Calculated properties

Crystal, Space group, System, Functional, Remark, Result, observed
tritin tetranitride, I-43d, -, DFT-LDA, doubtful: it includes the strain energy of another functional's geometry, ΔH_f 0.0 eV atom⁻¹, -
magnesium tin nitride, P-6m2, -, PET-OMat-S (machine-learned potential), -, elastic modulus C44 109.5 GPa, -
Fe5CuSe6, R-3, +0.5% (0001) biaxial strain, DFT (PBEsol), -, magnetic moment per atom 0.9 Bohr magnetons per atom, -
In2Ga5As2Sb5, Cm, -0.5% biaxial strain in the (100) plane, DFT (PBEsol), -, volume 28 Å³/atom, -
CrMn3O8, C2/m, -1.6% [001] uniaxial strain, DFT (PBE), -, volume 9 Å³/atom, -
dimanganese phosphide, P-62m, -, WC, -, magnetic moment per atom 1.1 Bohr magnetons per atom, -
In3PSb2, Fmm2, -, MACE-MPA-0 (machine-learned potential), doubtful: the cell's symmetry or starting geometry may have kept it from a lower structure, volume 26 Å³/atom, -
PtNiAl3, P3m1, at 16 GPa, DFT (PBEsol), -, volume 14 Å³/atom, -
cubic Pt3Al, -, "uniaxial strain ∥ [110]: +3%, transverse dimensions constant", revPBE, -, DOS near E_F (about ±0.2 eV) 0.684 states/eV per atom; mean carrier speed at the Fermi energy 3.787 10⁵ m/s, -
ZnGeN2, R3m, -, r2SCAN meta-GGA, -, calculated bandgap 0.0 eV, ZnGeN2 (Pna21): band gap 3.4 eV (photoluminescence)
Li2TaAsO6, R3, "+2.4% biaxial strain in the (0001) plane, other dimensions held", DFT (PBE), -, calculated bandgap 2.5 eV, -
InGa3Al4N8, Cm, +1% uniaxial strain along [001], r2SCAN meta-GGA, -, electron effective mass 0.25 m_0, -
Fe14CoNi, Cmmm, -, DFT (PBEsol), -, longest center-to-vertex distance in the Co coordination polyhedron 2.425 Å, -
Ga2Ir, P4/mmm, -, SevenNet-l3i5 (machine-learned potential), without LO-TO splitting, ω_max(Γ) 269 cm-1, -
TiCo2Al2, I4mm, -2% uniaxial strain along [100], PET-OMAD-S (machine-learned potential), -, volume 12 Å³/atom, -
Na2BaFe4F12, Cm, -, r2SCAN meta-GGA, -, magnetic moment per atom 0.0 Bohr magnetons per atom, -
AlB7N6P2, Cm, at 3 GPa, PBE0@PBE, -, calculated smallest direct gap 2.401 eV, -
ordered Ga0.25Al0.75N, P-43m, -, r2SCAN meta-GGA, -, hole effective mass (harmonic mean over directions) 0.640 m_0, -
HfMoN, Pmn21, -, r2SCAN meta-GGA, -, density of states at the Fermi energy 0.513 states/eV per atom, -
Hf3GeO8, P-43m, -, DFT (PBEsol), without LO-TO splitting, ω_max(Γ) 732 cm-1, -
rock-salt CdTe, Fm-3m, -, MACE-MPA-0 (machine-learned potential), -, polycrystalline shear modulus in the Voigt-Reuss-Hill approximation 18.98 GPa; E_Hill 49.82 GPa; elastic modulus C11 75.06 GPa; elastic modulus C12 28.77 GPa; elastic modulus C44 16.62 GPa; Poisson's ratio (Hill) 0.312, "CdTe (F-43m): shear modulus 14.2 GPa; CdTe (phase not stated): Young's modulus 35.9 GPa (polycrystal, 77 K, hot-pressed Irtran); CdTe (zincblende, F-43m): Poisson's ratio 0.41"
W3HfSi5, Cm, -, MACE-MPA-0 (machine-learned potential), -, bulk modulus K 225 GPa, -
ordered Ta1.5Nb1.5Pb, R32, "under biaxial strain of +2.4% in the (0001) plane, other dimensions fixed", PET-OMAD-S (machine-learned potential), -, strain energy E_s 20.65 meV per atom; ⟨σ_∥⟩ (tension positive) 6.922 GPa, -
Pt3Ni3Sn2, P-4m2, -, RPBE, doubtful, DOS near E_F (about ±0.2 eV) 0.421 states/eV per atom, -